First-principles data

| compound | space group | system | functional | mean atomic volume [Å3/atom] |
|---|---|---|---|---|
| In$_3$CrNi$_2$O$_6$ | C2/m, monoclinic | - | PET-OMat-S (machine-learned potential) | 13.2 |
| Sc$_3$VO$_4$Br$_4$ | Fmm2, orthorhombic | at 3 GPa | r²SCAN+D3(BJ) | 18.3 |
| ordered Hg$_{0.25}$Zn$_{0.75}$Se$_{0.5}$Te$_{0.5}$ | R3m, rhombohedral | -1% uniaxial strain along [1-100] | PBEsol+D3 | 26.4 |
| BiSbO3 | Pna21 | +1.5% uniaxial strain along [100] | DFT (PBEsol) | 17.2 |